First-principles data

ilmenite-type MgGeO3 in R-3, start: r²SCAN, carriers: electrons
functional: G0W0 from r2SCAN
m<sub>e</sub>* (G0W0, lightest direction): 0.34 m_0
electron effective mass m* from one-shot GW along the axis of largest mass: 0.39 m_0
electron DOS effective mass (G0W0): 0.35 m_0
assured electron density-of-states effective mass (G0W0): 0.35 m_0
N<sub>v</sub>*K* (electrons, G_0W_0): 1
assured Fermi surface complexity factor for electrons from G0W0: 1

BaSi6N8 in Imm2, start: r²SCAN, carriers: electrons
functional: G0W0 from r2SCAN
m<sub>e</sub>* (G0W0, lightest direction): 1.03 m_0
electron effective mass m* from one-shot GW along the axis of largest mass: 1.86 m_0
assured electron density-of-states effective mass (G0W0): 1.93 m_0
N<sub>v</sub>*K* (electrons, G_0W_0): 1.8
assured Fermi surface complexity factor for electrons from G0W0: 1.8